Simulation summary

compound & symmetry & system & functional & density of states within about 0.4 eV of the Fermi energy [states/eV per atom] \\
\hline
InAl$_2$N$_2$As & No. 119 & Zn$_{\mathrm{In}}$ center, 1/5 substitution & RPBE & 0.175 \\